GGA-PBEsol predicts that tetragonal NbP in No. 109 (+0.8% isotropic strain within the (001) plane) has a frequency of the lowest Γ-point optical mode (negative values denote imaginary frequencies) of 183.1 1/cm.
MACE-MPA-0 (machine-learned potential) predicts that tetragonal BiO2RhS in No. 99 has a frequency of the lowest Γ-point optical mode (negative values denote imaginary frequencies) of 35.35 1/cm.
GGA-PBEsol gives rhombohedral ordered Sc0.75Al0.25N in No. 166 a frequency of the lowest Γ-point optical mode (negative values denote imaginary frequencies) of 151.6 1/cm.
SevenNet-l3i5 (machine-learned potential) predicts that Ti3Sn in Pm-3m (+1.5% uniaxial strain along [001]) has a frequency of the lowest Γ-point optical mode (negative values denote imaginary frequencies) of 95.05 1/cm.
PET-OMat-S (machine-learned potential) gives CoNiSi2 in P4/mmm a frequency of the lowest Γ-point optical mode (negative values denote imaginary frequencies) of 106.2 1/cm.
LDA gives KBiO2 in R-3m a frequency of the lowest Γ-point optical mode (negative values denote imaginary frequencies) of -33.24 1/cm.
LDA predicts that alpha-SnO in P4/nmm (+3% biaxial strain in the (001) plane, other dimensions held) has a frequency of the lowest Γ-point optical mode (negative values denote imaginary frequencies) of 112.1 1/cm.
MACE-MPA-0 (machine-learned potential) predicts that a sheet of WTe2 (+3% biaxial strain in its plane) has a frequency of the lowest Γ-point optical mode (negative values denote imaginary frequencies) of 109.2 1/cm.
SevenNet-l3i5 (machine-learned potential) predicts that Ba2SrHf3O9 in P-3m1 has a frequency of the lowest Γ-point optical mode (negative values denote imaginary frequencies) of -46.03 1/cm.
Tersoff (force field) predicts that wurtzite GaN in P63mc (+2.4% biaxial strain in the (10-10) plane) has a frequency of the lowest Γ-point optical mode (negative values denote imaginary frequencies) of 154.6 1/cm.
WC gives cubic As2Pd in No. 205 a frequency of the lowest Γ-point optical mode (negative values denote imaginary frequencies) of 88.62 1/cm.
MACE-MPA-0 (machine-learned potential) gives wurtzite AsGa in No. 186 (+1% isotropic strain within the (10-10) plane) a frequency of the lowest Γ-point optical mode (negative values denote imaginary frequencies) of 60.90 1/cm.
r2SCAN+rVV10 predicts that CaC2-type BaO2 has a frequency of the lowest Γ-point optical mode (negative values denote imaginary frequencies) of 178.9 1/cm.
GGA-PBEsol gives tetragonal Be2PtRu in No. 123 (+1.2% shear, axes [100] and [001]) a frequency of the lowest Γ-point optical mode (negative values denote imaginary frequencies) of 116.7 1/cm.
CHGNet 0.3.0 (machine-learned potential) predicts that hexagonal close-packed Ni has a frequency of the lowest Γ-point optical mode (negative values denote imaginary frequencies) of 157.0 1/cm.
GGA-PBEsol gives hexagonal C2InTa in No. 186 a frequency of the lowest Γ-point optical mode (negative values denote imaginary frequencies) of 53.01 1/cm.
LDA gives tetragonal MgO6Sr2W (+2% isotropic strain within the (001) plane) a frequency of the lowest Γ-point optical mode (negative values denote imaginary frequencies) of -66.49 1/cm.
PET-OMat-S (machine-learned potential) gives monoclinic MoNiRu2 in No. 10 a frequency of the lowest Γ-point optical mode (negative values denote imaginary frequencies) of -149.2 1/cm.
GGA-PBE predicts that rhombohedral LuNaS2 in No. 166 (+1.2% shear, axes [1-100] and [11-20]) has a frequency of the lowest Γ-point optical mode (negative values denote imaginary frequencies) of 111.3 1/cm.
GGA-PBEsol gives BaPtSb in P-6m2 a frequency of the lowest Γ-point optical mode (negative values denote imaginary frequencies) of 56.66 1/cm.
r²SCAN gives tetragonal Ba2GaO6Sb in No. 123 a frequency of the lowest Γ-point optical mode (negative values denote imaginary frequencies) of 91.17 1/cm.
PET-OMAD-S (machine-learned potential) gives delafossite CuO2Rh (+3.6% isotropic strain within the (0001) plane) a frequency of the lowest Γ-point optical mode (negative values denote imaginary frequencies) of 124.0 1/cm.
PET-OMAD-S (machine-learned potential) predicts that orthorhombic Cd4S4SeSn2Te in No. 38 has a frequency of the lowest Γ-point optical mode (negative values denote imaginary frequencies) of 18.94 1/cm.
r²SCAN gives In5P4As in I-4 a frequency of the lowest Γ-point optical mode (negative values denote imaginary frequencies) of 71.08 1/cm.
SevenNet-l3i5 (machine-learned potential) gives hexagonal-diamond Ge in No. 194 (+0.75% isotropic strain within the (0001) plane) a frequency of the lowest Γ-point optical mode (negative values denote imaginary frequencies) of 66.23 1/cm.
GGA-PBEsol gives h-MgO in P63/mmc (at 12 GPa) a frequency of the lowest Γ-point optical mode (negative values denote imaginary frequencies) of 297.4 1/cm.
GGA-PBEsol gives tetragonal ordered Hf0.5Zr0.5O2 in No. 115 (-2% isotropic strain within the (001) plane) a frequency of the lowest Γ-point optical mode (negative values denote imaginary frequencies) of 125.3 1/cm.
MACE-MPA-0 (machine-learned potential) predicts that monoclinic Ag3Ni3Sn2 in No. 6 has a frequency of the lowest Γ-point optical mode (negative values denote imaginary frequencies) of 52.07 1/cm.
MACE-MPA-0+D3(BJ) (machine-learned potential) gives monoclinic ordered Mg0.5Zn0.5Cl2 in No. 12 a frequency of the lowest Γ-point optical mode (negative values denote imaginary frequencies) of 89.59 1/cm.
PET-OMat-S (machine-learned potential) predicts that orthorhombic Co2PtSi6 in No. 71 has a frequency of the lowest Γ-point optical mode (negative values denote imaginary frequencies) of 96.71 1/cm.
GGA-PBEsol gives trigonal ordered Cd0.5Hg0.5S in No. 156 (-1.2% isotropic strain within the (10-10) plane) a frequency of the lowest Γ-point optical mode (negative values denote imaginary frequencies) of 30.36 1/cm.
PET-MAD-S 1.6 (machine-learned potential) gives cubic B3InP4 in No. 215 a frequency of the lowest Γ-point optical mode (negative values denote imaginary frequencies) of 142.8 1/cm.